baddeleyite-type HfO₂, Ir at an interstitial site (Irᵢ), total magnetization (μB): 1 for q = 0, 0 for q = -1, metastable minimum for q = -1 / DD-r2SCAN (remark: one charge is never the lowest (negative U); such values missed their lab check) / vertical emission energy if radiative (electron capture at charge 0): 0.62 eV / vertical photoionization energy (electron release from charge -1): 3.42 eV
CuAu-type In₀.₅Ga₀.₅As, In on the As site (InAs), spin magnetic moments of 1 and 0 μB in charge states +1 and 0, respectively / DD-r2SCAN (remark: such values missed their lab check) / vertical emission energy if radiative (electron capture at charge +1): 0.22 eV / vertical photoionization energy (electron release from charge 0): 0.61 eV / vertical photoionization energy (hole release from charge +1): 0.43 eV
diamond-cubic Ge (Fd3̄m), substitutional N (NGe), spin magnetic moments of 0 and 1 μB in charge states +1 and 0, respectively / r²SCAN (remark: such energies were too low in their lab check) / vertical emission energy if radiative (electron capture at charge +1): 0.36 eV / vertical photoionization energy (electron release from charge 0): 0.41 eV / vertical photoionization energy (hole release from charge +1): 0.09 eV
quartz (SiO₂) (P3₂21), Si monovacancy (VSi), total magnetization (μB): 1 for q = -3, 0 for q = -4, metastable minimum for q = -4 / DD-r2SCAN (remark: an unsure charge correction; such values missed their lab check) / vertical emission energy if radiative (electron capture at charge -3): 1.45 eV / vertical photoionization energy (electron release from charge -4): 4.97 eV / vertical emission energy if radiative (hole capture at charge -4): 5.61 eV / vertical photoionization energy (hole release from charge -3): 9.14 eV
monoclinic Ga₂O₃, substitutional Ag on the Ga site (AgGa), 6-fold O-coordinated Ga site, mean distance 2.00 Å, total magnetic moment 0 μB for q = +2 and 1 μB for q = +1 / HISS (remark: a lower electronic state was found; such values missed their lab check) / vertical emission energy if radiative (electron capture at charge +2): 3.62 eV
monoclinic ZrO₂, substitutional Ru on the Zr site (RuZr), spin magnetic moments of 3 and 2 μB in charge states +1 and 0, respectively / r²SCAN (remark: the host also self-traps holes; such energies were too low in their lab check) / vertical emission energy if radiative (hole capture at charge 0): 0.80 eV / vertical photoionization energy (hole release from charge +1): 2.23 eV
β-Si₃N₄, N monovacancy (VN), 3-coordinate N site, mean N–Si bond length 1.74 Å, spin-only moments 1 μB (charge 0) and 0 μB (charge -1), charge 0 in a higher-lying local minimum / HSE06 (remark: such energies were too low in their lab check) / vertical emission energy if radiative (electron capture at charge 0): 1.79 eV / vertical photoionization energy (electron release from charge -1): 3.79 eV / vertical emission energy if radiative (hole capture at charge -1): 1.98 eV / vertical photoionization energy (hole release from charge 0): 3.98 eV
α-GaN, Sc–vacancy complex (ScGa–VN), total magnetization (μB): 0 for q = +3, 1 for q = +2, metastable minimum for q = +3 / HSE06 (remark: the pair isn't bound at some charges; such energies were too low in their lab check) / vertical emission energy if radiative (electron capture at charge +3): 2.28 eV / vertical photoionization energy (hole release from charge +3): 0.93 eV
zinc-blende SiGe (F-43m), Sb on Si's site next to interstitial H, an ordered alloy, net spin 0 μB at charge +2 and 1 μB at charge +1, in a metastable form at charge +1 / HISS (remark: one charge is never the lowest (negative U); the pair isn't bound at some charges; such values missed their lab check) / vertical emission energy if radiative (electron capture at charge +2): 0.51 eV / vertical photoionization energy (electron release from charge +1): 0.69 eV / vertical emission energy if radiative (hole capture at charge +1): 0.66 eV / vertical photoionization energy (hole release from charge +2): 0.84 eV
zinc-blende GaAs, substitutional Ni on the Ga site (NiGa), spin magnetic moments of 3 and 2 μB in charge states 0 and -1, respectively / r²SCAN (remark: such energies were too low in their lab check) / vertical emission energy if radiative (electron capture at charge 0): 0.58 eV / vertical photoionization energy (electron release from charge -1): 0.82 eV / vertical emission energy if radiative (hole capture at charge -1): 0.14 eV / vertical photoionization energy (hole release from charge 0): 0.38 eV
α-Al₂O₃ (R3̄c), O monovacancy (VO), spin magnetic moments of 1 and 0 μB in charge states +1 and 0, respectively / DD-r2SCAN (remark: such values missed their lab check) / vertical emission energy if radiative (electron capture at charge +1): 3.19 eV / vertical photoionization energy (electron release from charge 0): 6.60 eV / vertical emission energy if radiative (hole capture at charge 0): 3.55 eV / vertical photoionization energy (hole release from charge +1): 6.96 eV
InGaZnO₄ (P2/m), substitutional N on the O site (NO), cations ordered, O site, first shell of 2 Ga + 2 Zn with mean distance 1.99 Å, m_tot = 2 μB at q = +1 and 1 μB at q = 0, metastable (not lowest-energy) state at q = 0 / HISS (remark: one charge is never the lowest (negative U); such values missed their lab check) / vertical emission energy if radiative (electron capture at charge +1): 1.67 eV / vertical photoionization energy (electron release from charge 0): 3.71 eV / vertical emission energy if radiative (hole capture at charge 0): 0.33 eV / vertical photoionization energy (hole release from charge +1): 2.38 eV
4H-SiC, Rh at an interstitial site (Rhᵢ), spin magnetic moments of 1 and 0 μB in charge states 0 and -1, respectively / r²SCAN (remark: such energies were too low in their lab check) / vertical emission energy if radiative (electron capture at charge 0): 0.72 eV / vertical photoionization energy (electron release from charge -1): 1.96 eV / vertical emission energy if radiative (hole capture at charge -1): 0.65 eV / vertical photoionization energy (hole release from charge 0): 1.89 eV
Si-I, substitutional Co (CoSi), spin magnetic moments of 2 and 3 μB in charge states -1 and -2, respectively / DD-r2SCAN (remark: such values missed their lab check) / vertical emission energy if radiative (electron capture at charge -1): 0.06 eV / vertical photoionization energy (electron release from charge -2): 0.30 eV / vertical emission energy if radiative (hole capture at charge -2): 0.85 eV / vertical photoionization energy (hole release from charge -1): 1.09 eV
zinc-blende InP, substitutional Si on the P site (SiP), spin magnetic moments of 1 and 0 μB in charge states 0 and -1, respectively / HSE06 (remark: such energies were too low in their lab check) / vertical emission energy if radiative (electron capture at charge 0): 0.99 eV / vertical photoionization energy (hole release from charge 0): 0.36 eV
wurtzite AlN (P6₃mc), Al monovacancy (VAl), spin magnetic moments of 2 and 1 μB in charge states -1 and -2, respectively / DD-r2SCAN (remark: such values missed their lab check) / vertical emission energy if radiative (electron capture at charge -1): 2.85 eV / vertical photoionization energy (electron release from charge -2): 4.48 eV / vertical emission energy if radiative (hole capture at charge -2): 2.17 eV / vertical photoionization energy (hole release from charge -1): 3.79 eV
A-La₂O₃, H at an interstitial site (Hᵢ), spin magnetic moments of 0 and 1 μB in charge states +1 and 0, respectively / r²SCAN (remark: one charge is never the lowest (negative U); the host also self-traps holes; such energies were too low in their lab check) / vertical emission energy if radiative (hole capture at charge 0): 3.14 eV
ordered Hf₀.₅Zr₀.₅O₂ (Pc), Zr monovacancy (VZr), spin magnetic moments of 1 and 0 μB in charge states -1 and -2, respectively / HISS (remark: the host also self-traps holes; such values missed their lab check) / vertical emission energy if radiative (hole capture at charge -2): 0.73 eV / vertical photoionization energy (hole release from charge -1): 4.09 eV